Simulation summary

formula	symmetry	functional	E_f [eV atom⁻¹]
Pt₂Ru₂Ti₃HfSb₄	C2	SevenNet-l3i5 (machine-learned potential)	-0.8
Al₄PAs₃	C2/m	hybrid DFT (HSE06)	-0.3
TaLiSe₃	R3c	SCAN+rVV10	-0.9
InGa2Al3N6	P3m1	DFT (r2SCAN)	-1.0